First-principles data

hexagonal Mg2O3Zn (space group P63mc, No. 186) by HSE06 -> calculated smallest direct gap 3.834 eV